First-principles data

compound  system  method  remark  isotropic ¹¹⁵In hyperfine coupling [MHz]  principal ¹¹⁵In hyperfine value (smallest in size) [MHz]  principal ¹¹⁵In hyperfine value (middle in size) [MHz]  principal ¹¹⁵In hyperfine value (largest in size) [MHz]
amorphous InGaZnO4 of low density (5.24 g/cm³)  In atom (neighbours O at 2.08, 2.12, 2.12, 2.16 and 2.28 Å; nearest metal In at 3.15 Å; 4.24 Å from the defect) at an O vacancy (charge +1; the missing O was bonded to 2 Ga and 1 Zn; nearest metals Ga at 1.8 Å, Ga at 1.8 Å, Zn at 2.2 Å, Ga at 3.2 Å and In at 3.4 Å)  HSE06 on r2SCAN geometries  not checked against measurements; a learned potential made the glass; this method's Ga and In couplings were 30 to 70% too small in two measured radicals; the isotropic part lacks core polarization; this form is never the stable one in HSE06  87.0  83.0  83.0  94.0
non-crystalline In-Ga oxide of metal composition In:Ga = 1:5  In atom (neighbours O at 2.12, 2.14, 2.17, 2.24 and 2.45 Å; nearest metal Ga at 3.09 Å; 2.21 Å from the defect) with the most spin in its sphere at an O vacancy (charge +1; the missing O was bonded to 2 In and 2 Ga; nearest metals Ga at 2.1 Å, In at 2.2 Å, In at 2.2 Å, Ga at 2.6 Å and Ga at 3.1 Å)  LAK on r2SCAN geometries  not checked against measurements; a learned potential made the glass; the isotropic part lacks core polarization; this form is never the stable one in HSE06  1850  1805  1808  1936
amorphous In-Ga-Zn oxide (In:Ga:Zn = 1:1:2)  In atom (neighbours O at 2.04, 2.12, 2.20 and 2.27 Å; nearest metal Zn at 2.99 Å; 2.3 Å from the defect) with the most spin in its sphere at an O vacancy (charge +1; the missing O was bonded to 1 In and 2 Zn; nearest metals Zn at 2.0 Å, Zn at 2.3 Å, In at 2.3 Å, Ga at 3.3 Å and Ga at 3.5 Å)  HSE06 on r2SCAN geometries  not checked against measurements; a learned potential made the glass; it may ionize in a larger cell; this method's Ga and In couplings were 30 to 70% too small in two measured radicals; the isotropic part lacks core polarization; this form is never the stable one in HSE06  2598  2553  2555  2685
non-crystalline In-Zn oxide of metal composition In:Zn = 1:2  In atom (neighbours O at 2.07, 2.14, 2.17 and 2.33 Å; nearest metal Zn at 3.01 Å; 2.53 Å from the defect) at an O vacancy (charge +1; the missing O was bonded to 1 In and 3 Zn; nearest metals Zn at 1.9 Å, Zn at 2.5 Å, In at 2.5 Å, Zn at 2.7 Å and Zn at 3.0 Å)  HSE06 on r2SCAN geometries  not checked against measurements; a learned potential made the glass; this method's Ga and In couplings were 30 to 70% too small in two measured radicals; the isotropic part lacks core polarization; this form is never the stable one in HSE06  1971  1906  1908  2099
amorphous In-Zn oxide (In:Zn = 1:1)  In atom (neighbours O at 2.09, 2.17, 2.21 and 2.26 Å; nearest metal Zn at 3.01 Å; 2.01 Å from the defect) with the most spin in its sphere at an O vacancy (charge +1; the missing O was bonded to 2 In and 1 Zn; nearest metals In at 2.0 Å, Zn at 2.1 Å, In at 2.2 Å, In at 3.1 Å and In at 3.3 Å)  LAK on r2SCAN geometries  not checked against measurements; a learned potential made the glass; it may ionize in a larger cell; the isotropic part lacks core polarization; this form is never the stable one in HSE06  3341  3248  3252  3522
non-crystalline In–Ga–Zn oxide with [In]:[Ga]:[Zn] = 4:2:3  In atom (neighbours O at 2.03, 2.08, 2.13, 2.18 and 2.30 Å; nearest metal Ga at 2.95 Å; 4.71 Å from the defect) at an O vacancy (charge +1; the missing O was bonded to 1 In, 1 Ga and 1 Zn; nearest metals Ga at 1.7 Å, In at 2.0 Å, Zn at 2.3 Å, In at 3.2 Å and Zn at 3.4 Å)  HSE06 on r2SCAN geometries  not checked against measurements; a learned potential made the glass; this method's Ga and In couplings were 30 to 70% too small in two measured radicals; the isotropic part lacks core polarization; this form is never the stable one in HSE06  27.6  24.4  24.9  33.5
non-crystalline In–Ga–Zn oxide with [In]:[Ga]:[Zn] = 1:4:1  In atom (neighbours O at 2.10, 2.13, 2.13, 2.16 and 2.27 Å; nearest metal Ga at 3.26 Å; 5.17 Å from the defect) at an O vacancy (charge +1; the missing O was bonded to 1 Ga and 2 Zn; nearest metals Zn at 1.6 Å, Ga at 2.0 Å, Zn at 2.2 Å, Ga at 3.2 Å and In at 3.6 Å)  LAK on r2SCAN geometries  not checked against measurements; a learned potential made the glass; the isotropic part lacks core polarization; this form is never the stable one in HSE06  67.5  64.4  64.8  73.3
amorphous In-Zn oxide (In:Zn = 2:1)  In atom (neighbours O at 2.05, 2.12, 2.15 and 2.35 Å; nearest metal In at 3.25 Å; 1.46 Å from the defect) with the most spin in its sphere at an O vacancy (charge +1; the missing O was bonded to 3 In; nearest metals In at 1.5 Å, In at 1.9 Å, In at 3.4 Å, Zn at 3.5 Å and In at 3.5 Å)  LAK on r2SCAN geometries  not checked against measurements; a learned potential made the glass; it may ionize in a larger cell; the isotropic part lacks core polarization; this form is never the stable one in HSE06  2288  2202  2208  2453
non-crystalline In–Ga–Zn oxide with [In]:[Ga]:[Zn] = 1:2:1  In atom (neighbours O at 2.08, 2.08, 2.09, 2.16 and 2.27 Å; nearest metal Zn at 2.96 Å; 4.05 Å from the defect) at interstitial H (charge 0; as H on metal; nearest metals Zn at 1.8 Å, Ga at 2.5 Å, Ga at 2.9 Å, Ga at 3.0 Å and Ga at 3.1 Å)  HSE06 on r2SCAN geometries  a learned potential made the glass; this method's Ga and In couplings were 30 to 70% too small in two measured radicals; the isotropic part lacks core polarization; this form is never the stable one in HSE06  -16.9  -16.5  -16.9  -17.4
non-crystalline In–Ga–Zn oxide with [In]:[Ga]:[Zn] = 2:1:1  In atom (neighbours O at 2.11, 2.13, 2.15, 2.28, 2.29 and 2.48 Å; H at 2.03 Å; nearest metal Zn at 2.87 Å; 2.03 Å from the defect) at an O vacancy holding one H (charge 0; as H on metal; the missing O was bonded to 3 In and 1 Zn; nearest metals In at 1.8 Å, Zn at 2.1 Å, In at 2.2 Å, In at 2.4 Å and Ga at 3.3 Å)  r2SCAN  not checked against measurements; a learned potential made the glass; it may ionize in a larger cell; this method's Ga and In couplings were 30 to 70% too small in two measured radicals; the isotropic part lacks core polarization; this form is never the stable one in HSE06  67.0  57.0  58.0  86.0